Computed values

crystal & system & theory & remark & BE(F 1s) relative to E$_{vac}$ of the surface prior to adsorption (single-line experimental calibration) [eV] \\
\hline
bare amorphous InGaZnO4 & F atom (bonded to W, and to Zn of the surface) of intact adsorbed WF6, coverage 0.86 per nm² & HSE06 ΔSCF on r2SCAN+rVV10 geometries & its lab check passed, but had no case like this; one small patch, and a learned potential made the glass; partly dissociated, with a bond stretched by over 18%; a bond of the surface opens & 691.33 \\